DFT results

r²SCAN gives Sn2(PO4)2(SO4) (Cc) an average Bader volume per Sn atom of 9.4 Å^3, an average Bader volume per P atom of 2.7 Å^3, an average Bader volume per S atom of 3.3 Å^3 and an average Bader volume per O atom of 16.1 Å^3.